DFT results

formula & case & functional & remark & activation energy from the adsorbed reactant [eV] & E_a,app (from the gas-phase reactant) [eV] & TS energy shift, covered minus clean surface, gas-referenced [eV] \\
\hline
the reaction Ru(C2H5)Cp(CO)2* → Ru(cyclo[CCHCHCHCH])(C2H5)(CO)2* + H* on Ru(0001) precovered with 1.9 (Cp) per nm² & 1.59 nm² cell & r²SCAN+rVV10//rev-vdW-DF2 & the same calculation in rev-vdW-DF2 missed its lab check on clean surfaces' barriers & 0.22 & -3.09 & 0.08 \\